First-principles data

NaBa4AgAs2Te2(021) slab (Pmmn, No. 59) by r2SCAN+rVV10 -> surface energy 0.64 J/m2
Na8GaAl4HSi6BO26F(11-1) slab (P1, No. 1) by r²SCAN (remark: may be polar) -> surface energy 1.32 J/m2
HfAu (Cmcm), (110) surface by r²SCAN -> surface energy 1.73 J/m2
CdInO(OH)2F(010) slab (Cm, No. 8) by r2SCAN+rVV10 -> surface energy 1.35 J/m2
MoO2(221) slab (Pbcn, No. 60) by r2SCAN+U -> surface energy 1.32 J/m2
Sr4ON2(10-1) slab (P2/m, No. 10) by r²SCAN -> surface energy 0.47 J/m2
Hf2Sb(001) slab (P4/nmm, No. 129) by GGA-PBEsol -> surface energy 1.48 J/m2
Hf8In4N5(0001) slab (R-3m, No. 166) by r²SCAN -> surface energy 0.76 J/m2
TiVP4 (Cm), (10-1) surface by r²SCAN -> surface energy 1.11 J/m2
Sc2GeSe(010) slab (Cmcm, No. 63) by r²SCAN -> surface energy 0.38 J/m2
ordered In0.5Ga0.5N(210) slab (Pna21, No. 33) by r2SCAN+rVV10 -> surface energy 1.89 J/m2
CoIr2(110) slab (Immm, No. 71) by r²SCAN -> surface energy 2.29 J/m2
CaLaMgTaO6(11-3) slab (Pc, No. 7) by r²SCAN -> surface energy 1.41 J/m2
TiTaVCo3Ge2Bi (Cm), (100) surface, no spin by r²SCAN (remark: may be polar) -> surface energy 1.86 J/m2
(N2O)(SO2F2)2(011) slab (P1, No. 1) by r2SCAN+rVV10 -> surface energy 0.11 J/m2
Mn3N4(100) slab (Pnma, No. 62) by r²SCAN -> surface energy 1.59 J/m2
RhPO4(110) slab (C2/m, No. 12) by r²SCAN -> surface energy 0.85 J/m2
NaCu3Hf2O6(13-1) slab (C2/m, No. 12) by r²SCAN -> surface energy 0.88 J/m2
Mn2Fe3(22-1) slab (C2/c, No. 15) by r²SCAN (remark: perhaps lowered by a distortion) -> surface energy 1.84 J/m2
GdGa2(11-22) slab (P6/mmm, No. 191) by r²SCAN -> surface energy 1.25 J/m2
Cs2ZrSnTe4(111) slab (P2/m, No. 10) by r2SCAN+rVV10 -> surface energy 0.25 J/m2
LiLaNi(10-10) slab (P-62m, No. 189), alternative termination, non-spin-polarized by r²SCAN -> surface energy 0.76 J/m2
InGaI3 (P21/c), (101) surface by r2SCAN+rVV10 -> surface energy 0.14 J/m2
pre-perovskite PbTiO3(120) slab (I4/m, No. 87) by r²SCAN -> surface energy 0.47 J/m2